Ca2PtPd (space group Fm-3m), (110) surface, 7.3 Å film; r²SCAN; surface energy 0.90 J m⁻²
(010)-oriented Ag<sub>2</sub>ClBr surface (space group Fmm2), slab thickness = 5.9 Å; HSEsol (remark: doubtful: it includes the strain energy of another functional's geometry); surface energy 0.14 J m⁻²
FrZnAs (space group P-6m2), (11-20) surface, 8.5 Å film; r²SCAN; surface energy 0.29 J m⁻²
Sc2Pd2Ga (space group Immm), (100) surface, 8.5 Å film; GGA-PBEsol; surface energy 1.61 J m⁻²